Within DFT-HSE06, H_i defect in amorphous In-Zn oxide, cation ratio In:Zn = 1:5 (mean over 8 sites with 2 Zn around the site) (remark: a learned potential made the glass; probably too shallow; leaves out levels buried in the valence band) is found to have a Kohn-Sham eigenvalue of the occupied H state minus E_CBM (q = -1) of -1.64 eV.
Within DFT (LDA), a bilayer of boron phosphide on WSSe (S-W-Se from the bottom) in AbA Bc stacking (sites lettered from the bottom, anions in capitals, strained to a common lattice) (remark: not checked against measurements) is found to have a vacuum-aligned VBM (upper-side vacuum) of -5.333 eV and a CBM vs. vacuum (top surface) of -4.555 eV.
Ag on Zn's site next to Na on Zn's site in wurtzite ZnO [P63mc] (in its lowest form at each charge) was studied in DFT-HSE06 (remark: it may have changed its form; not checked against measurements), where its Fermi level above EV at which the stable charge state changes between 0 and -1, with +2% biaxial strain in the (001) plane equals 0.686 eV.
the gas-phase ion-pair formation e⁻ + GeH3(hmds) → GeH3⁻ + hmds⁺ (rearranged) + e⁻ (hmds: bis(trimethylsilyl)amido) was studied in r²SCAN-D4//ωB97X-D3(BJ) (remark: not checked against measurements), where its thermochemical threshold Eth(0 K) equals 7.68 eV.
Within RPBE on rescaled r²SCAN geometries, an isolated [110] wire in vacuum, 1.02 nm in diameter, of TaN (tantalum nitride) [Fm-3m] (24 atoms per repeat, as Ta12N12) is found to have a highest atom-resolved magnetic moment of 0.40 μB, a minimum local magnetic moment (negative if antiparallel to the largest) of -0.04 μB and a Σμ_i over all atoms in the 24-atom cell of 0.74 μB.
Vacancy-mediated migration of silver in NiSi2 (nickel disilicide) [Fm-3m] (starting from Ag on Ni's site and a vacancy of Ni, whose lowest pair has Ag moved to Si's site) was studied in RPBE on r²SCAN geometries (remark: not checked against measurements; the host rearranges differently round the pair and the lone vacancy), where its binding energy of the solute–vacancy pair (positive values mean binding) equals 0.86 eV.
Within PBEsol on HSE06 geometries, In on C's site in C [Fd-3m] (charge +1, spin 1, about C3v symmetry) (remark: such values missed their lab check; not corrected for spin contamination) is found to have a spin-spin dipolar zero-field splitting parameter D of 1343 MHz and a magnitude of the transverse zero-field splitting from dipolar spin-spin coupling alone of 0.00 MHz.
Within one-shot HSE06 on r²SCAN+rVV10 orbitals and geometries, a free-standing (101) film of 6 cation layers cut from anatase (I41/amd) TiO2 (2×1 cell, bare, doped with 2 Sc for Ti and 1 O vacancy per 39 Å² cell, dopants in the outermost cation layer) (remark: not checked against measurements; one-shot gaps come out too wide in this compound; the k-mesh can miss a band edge) is found to have an electron affinity χ on the dopant side of 3.58 eV, a surface electron affinity on the side of the slab furthest from the dopant atoms of 4.24 eV and a computed Eg (counting any surface states) of 4.1 eV.
the H-abstraction step Mo((CH3)3CN)2(N(CH3)2)2* → Mo(CH3C(CH2)(CH3)N)((CH3)3CN)(N(CH3)2)2* + H* on Mo(321) with a CH3 precoverage of 5.4 per nm² (1.67 nm² cell) was studied in harmonic transition-state theory on optB88-vdW//rev-vdW-DF2 (remark: the same calculation in rev-vdW-DF2 missed its lab check on clean surfaces' barriers; the layer rearranges into a higher form than its reference, and a lower one may exist; an adsorbed state may be short-lived; the search may have missed a lower arrangement of the layer; may be too fast, as any rise to the separated fragments isn't counted), where its log10 of the forward rate coefficient in s⁻¹ at 200 °C equals 7.7, its log10 of the forward rate coefficient in s⁻¹ at 300 °C equals 8.6 and its log10 of the forward rate coefficient in s⁻¹ at 400 °C equals 9.3.
Within DFT-PBEsol, the band of the C-C stretch of CH bonded to two C and Ru (the 3rd highest in wavenumber of 4 such; one mode per cell) at the reacting site after the step RuCp2 → C10H9Ru* + H* (RuCp2 dissociates at a C-H bond of a ring) on bare Ru(0001) (1.0 nm² cell) (remark: such values missed their lab check in r2SCAN+rVV10; the product may have lower forms) is found to have a harmonic wavenumber of 1111 cm-1.
Within r²SCAN ΔSCF on r²SCAN+rVV10 geometries, a surface Co atom (bonded to 9 Co, and to Al and Cl of the adsorbate; 0.1 Å above the adsorbate-free surface's top heavy atom) beside the adsorbed product of the step AlCl3 → AlCl2* + Cl* on pristine cobalt (0001) substrate (coverage 1.19 per nm²) (remark: its lab check passed, but had no case like this; its calibration, in a metal, may not carry over; the product may have lower forms; about the mean of a spin-split line) is found to have a Co 2p3/2 BE (vs. EF, one-point calibration to experiment) of 778.27 eV.
A pair made of a carbon-for-oxygen substitution and a silicon-for-aluminum substitution in α-alumina [R-3c] (charge 0, C1 symmetry, atom: the defect's Si, with 1 C and 5 O as neighbours) was studied in DFT-r2SCAN, where its ωE (stiffest axis, all other atoms clamped) equals 602 cm-1, its single-atom vibrational frequency along the axis of intermediate stiffness with all other atoms frozen equals 463 cm-1 and its single-atom vibrational frequency in the softest direction with all other atoms frozen equals 426 cm-1.
Within DD-PBE0 on r²SCAN geometries, an extra Ni atom in organosilicate glass (SiCOH) with one methyl group to three Si (charge 0, mean over cells' lowest sites) (remark: not checked against measurements; the glass is a bond-switching model) is found to have a solution energy relative to a free Ni atom of 0.63 eV.
Within binary-encounter-Bethe (BEB) theory on G0W0 levels//ωB97X-D3(BJ), gaseous YCp3 (name: tris(cyclopentadienyl)yttrium) (remark: not checked against measurements) is found to have an electron-impact total ionization cross section (TICS) at 8 eV of 0.199 Å², an electron-impact total ionization cross section (TICS) at 10 eV of 1.97 Å², an electron-impact total ionization cross section (TICS) at 12 eV of 4.37 Å², an electron-impact total ionization cross section (TICS) at 15 eV of 9.34 Å², an electron-impact total ionization cross section (TICS) at 20 eV of 18.1 Å² and an electron-impact total ionization cross section (TICS) at 30 eV of 30.6 Å².
Within harmonic transition-state theory on rev-vdW-DF2, the reaction CN* → C* + N* on Al/Co-terminated CoAl(110) precovered with 3.3 I per nm² (0.91 nm² cell) (remark: this method missed its lab check on clean surfaces' barriers) is found to have a log10 of the forward rate coefficient in s⁻¹ at 200 °C of -12.0, a log10 of the forward rate coefficient in s⁻¹ at 300 °C of -7.8, a log10 of the forward rate coefficient in s⁻¹ at 400 °C of -4.8 and a base-10 logarithm of the per-site reverse rate constant in s⁻¹ at 300 °C and unit coverages of -4.6.
Within PBEsol (partly with r²SCAN force constants) + T-matrix and Boltzmann transport, a phosphorus-for-oxygen substitution in rutile tin dioxide (charge +3, P relaxed off the site, like an interstitial beside a vacancy, no free-carrier scattering, 1e20 defects/cm³) (remark: the same calculation in r2SCAN missed its lab check on dopants that give free carriers; the defect's scattering is probably a little low) is found to have an average phonon-defect relaxation rate 1/τ at 1.5 THz, force-constant change only of 63 ns⁻¹, an average phonon-defect relaxation rate 1/τ at 2 THz, force-constant change only of 210 ns⁻¹, an average phonon-defect relaxation rate 1/τ at 3 THz, force-constant change only of 160 ns⁻¹, an average phonon-defect relaxation rate 1/τ at 4 THz, force-constant change only of 190 ns⁻¹, an average phonon-defect relaxation rate 1/τ at 6 THz, force-constant change only of 170 ns⁻¹ and an average phonon-defect relaxation rate 1/τ at 8 THz, force-constant change only of 190 ns⁻¹.
Within DFT-r2SCAN, Si on Hf's site next to a vacancy of O in HfSiO4 [I41/amd] (in its lowest form at each charge) (remark: not checked against measurements) is found to have a lowest eigenvalue of the elastic dipole tensor in charge state 0 (positive for lattice expansion) of -22.5 eV, an intermediate eigenvalue of the elastic dipole tensor in charge state 0 (positive for lattice expansion) of -10.8 eV and a largest principal value of the elastic dipole tensor in charge state 0 (positive for lattice expansion) of 0.4 eV.
Within DFT-HSE06, near-interface Ga_Al in an a-Al2O3/a-In3GaZn2O8 stack (0.3 Å into the amorphous In3GaZn2O8 from interface 1, at a site bonded to 5 O, Fermi level at the VBM of amorphous In3GaZn2O8, against α-Ga and fcc Al) (remark: one site in one model; a hybrid's energy for a metal is a doubtful reference; not checked against measurements) is found to have a defect formation energy in charge state 0 of 2.87 eV.
A pair made of a gallium-for-silicon substitution and a vacant silicon site in 4H-silicon carbide (on the hexagonal site of Si and the hexagonal site of Si, net spin 1 μB at charge 0 and 2 μB at charge -1, in a metastable form at charge -1) was studied in HISS (remark: the same atoms are lower as another defect; may be a broken-symmetry spin state; the spin is unsure; the pair isn't bound at some charges; such values missed their lab check), where its vertical luminescence energy for conduction-band electron capture, initial defect charge 0 equals 2.44 eV, its vertical excitation energy from the defect level to the CBM, initial charge state -1 equals 3.20 eV, its vertical PL energy, valence band hole captured by the defect at q = -1 equals 0.48 eV and its vertical optical ionization energy, hole to the valence band, initial charge state 0 equals 1.24 eV.
a near-interfacial H_i defect in the a-HfO2/single-layer WS2 heterostructure (4.3 Å into the amorphous HfO2 from interface 1, bonded to 1 Hf + 1 O at charge +1, bonded to 2 Hf at charge -1) was studied in HISS (remark: one site in one model; shallow levels aren't counted), where its q (stable for all EF in the 1L-WS2 gap) equals 1 e.
the H3PO4-aided breaking of the Si-Si bond by H2O under aqueous conditions in silicon modeled as the cluster SiH2(OH)-SiH3 (3 further explicit waters, etchant at 1 mol/L, direct path with no adduct) was studied in LC-ωPBE-D3(BJ)/SMD//B3LYP-D4 (remark: this method missed its lab check; the change with temperature is unreliable), where its log10 of the Eyring rate constant per bond (s⁻¹) at 80 °C and 1 M etchant equals -7.8 and its log10 of the Eyring rate constant per bond (s⁻¹) at 160 °C and 1 M etchant equals -5.8.
Within r²SCAN molecular dynamics, a primary knock-on sulfur atom in WS2 (tungsten disulfide) (2H polytype, bonded to 3 W, 150-atom cell at 0 K, at r2SCAN+rVV10's lattice, kicked along [-1 0.24 0.76 0.03], 38° from pointing at a bonded neighbour, on a line that passes 0.9 Å from the S atom 3.0 Å ahead, one trajectory after a recoil of 20.6 eV) is found to have a PKA kinetic energy at t = 4.07 fs of 19.00 eV, a PKA kinetic energy at t = 5.13 fs of 18.00 eV, a PKA kinetic energy at t = 8.5 fs of 13.71 eV, a PKA kinetic energy at t = 12.44 fs of 10.07 eV, a PKA kinetic energy at t = 18.28 fs of 10.03 eV and a PKA kinetic energy at t = 27.07 fs of 9.27 eV.
A Cl atom (bonded to Mo) of intact adsorbed MoO2Cl2 on clean (110) surface of In0.5Ga0.5As (coverage 0.69 per nm²) was studied in r²SCAN on r²SCAN+rVV10 geometries (remark: the alloy is an ordered stand-in; less sure, as electrons probably drifted into a level that the hole pulls down), where its q_Bader(Cl) with the core hole (hole charge included) equals 0.10 e and its gain in QTAIM electron population of the adsorbate due to the core hole (exaggerates the charge transfer) equals 0.50.
An O atom (bonded to 4 Zn at 1.96 to 2.06 Å) (the higher in coupling of 2 such) in amorphous Ga-Zn-O with Ga:Zn = 1:5 (defect-free, quenched sample 5) was studied in DFT-r2SCAN (remark: such values missed their lab check; a learned potential made the glass), where its nuclear quadrupole coupling constant C_Q of ¹⁷O equals 2.58 MHz and its EFG tensor asymmetry equals 0.58.